Compound, Space group, Theory, Remark, Result
ordered SbGaS2.5Se0.5, No. 5, PET-OMat-S+D3(BJ) (machine-learned potential), -, lowest optical phonon frequency at Γ (imaginary shown as negative) 32.11 cm-1
ScAgS2, No. 156, GGA-PBEsol, -, lowest optical phonon frequency at Γ (imaginary shown as negative) 60.39 cm-1; mean clamped-ion dielectric constant 8.920; mean long-wavelength refractive index 2.987
Cr4N, Pm-3m, r²SCAN, -, lowest optical phonon frequency at Γ (imaginary shown as negative) -91.95 cm-1
Ti3Fe2Ag, No. 123, EAM (force field), -, lowest optical phonon frequency at Γ (imaginary shown as negative) 85.33 cm-1
tetragonal CaTiO3, -, HSE, -, lowest optical phonon frequency at Γ (imaginary shown as negative) -105.9 cm-1
HfIrAu, No. 63, SevenNet-0 (machine-learned potential), -, lowest optical phonon frequency at Γ (imaginary shown as negative) -26.06 cm-1
Pd5Ag2Sb, No. 139, PET-OMat-S (machine-learned potential), -, lowest optical phonon frequency at Γ (imaginary shown as negative) 83.22 cm-1
Ti6IrBi, No. 200, vdW-DF-C09, -, lowest optical phonon frequency at Γ (imaginary shown as negative) 96.21 cm-1
Ag8Al, No. 139, EAM (force field), -, lowest optical phonon frequency at Γ (imaginary shown as negative) 89.49 cm-1
ZnCu2Al2Se6, P1, PET-OMat-S (machine-learned potential), -, lowest optical phonon frequency at Γ (imaginary shown as negative) 50.41 cm-1
Eu2HgSeTe2, No. 139, SevenNet-l3i5 (machine-learned potential), -, lowest optical phonon frequency at Γ (imaginary shown as negative) -30.39 cm-1
NbFe3Te4, No. 215, PET-OMat-S (machine-learned potential), -, lowest optical phonon frequency at Γ (imaginary shown as negative) 23.25 cm-1
ordered Cd0.8Zn0.2O, No. 160, MACE-MPA-0 (machine-learned potential), -, lowest optical phonon frequency at Γ (imaginary shown as negative) 29.45 cm-1
RhNiAgTi3, Amm2, MACE-MPA-0 (machine-learned potential), -, lowest optical phonon frequency at Γ (imaginary shown as negative) -71.86 cm-1
BaAs, No. 194, MACE-MPA-0 (machine-learned potential), -, lowest optical phonon frequency at Γ (imaginary shown as negative) -104.4 cm-1
Zn5S2SeTe2, Cm, Stillinger-Weber (force field), -, lowest optical phonon frequency at Γ (imaginary shown as negative) 79.18 cm-1
ordered SnS0.75Te0.25, No. 38, PET-MAD-S 1.6 (machine-learned potential), doubtful: it relaxed to a cell whose proportions differ from the given one's by over 8%, lowest optical phonon frequency at Γ (imaginary shown as negative) -86.98 cm-1
Zn5CrNi2O8, P4/mmm, GGA-PBEsol, -, lowest optical phonon frequency at Γ (imaginary shown as negative) 88.00 cm-1
Cu2HgIn2Se5, No. 8, GGA-PBEsol, -, lowest optical phonon frequency at Γ (imaginary shown as negative) 25.88 cm-1
Co5Ni4, No. 139, PET-OMat-S (machine-learned potential), -, lowest optical phonon frequency at Γ (imaginary shown as negative) 163.2 cm-1
Cs3RbI4, Im-3m, rev-vdW-DF2, -, lowest optical phonon frequency at Γ (imaginary shown as negative) 26.47 cm-1
Mo2RhCo, No. 123, GGA-PBEsol, -, lowest optical phonon frequency at Γ (imaginary shown as negative) 140.3 cm-1
Zr3Fe2Ni, I4/mmm, SevenNet-l3i5 (machine-learned potential), -, lowest optical phonon frequency at Γ (imaginary shown as negative) 54.74 cm-1
MgAl2B6, P6/mmm, SG4, -, lowest optical phonon frequency at Γ (imaginary shown as negative) 256.3 cm-1
IrBO3, R-3c, PET-OMat-S (machine-learned potential), -, lowest optical phonon frequency at Γ (imaginary shown as negative) 210.8 cm-1
HfRuGe, No. 187, GGA-PBEsol, -, lowest optical phonon frequency at Γ (imaginary shown as negative) 85.75 cm-1
BaSnZrTiO6, No. 99, SevenNet-0 (machine-learned potential), -, lowest optical phonon frequency at Γ (imaginary shown as negative) -129.6 cm-1
CrAlF6, No. 148, GGA-PBEsol, -, lowest optical phonon frequency at Γ (imaginary shown as negative) 126.9 cm-1
LuRu2BP, No. 63, GGA-PBEsol, -, lowest optical phonon frequency at Γ (imaginary shown as negative) 90.03 cm-1
Mg3YTe4, Cmmm, PET-OMAD-S (machine-learned potential), -, lowest optical phonon frequency at Γ (imaginary shown as negative) 43.75 cm-1
Y2IrPd3, No. 166, GGA-PBEsol, -, lowest optical phonon frequency at Γ (imaginary shown as negative) 40.89 cm-1
CrPt6Pb, No. 123, MACE-MPA-0 (machine-learned potential), -, lowest optical phonon frequency at Γ (imaginary shown as negative) 52.61 cm-1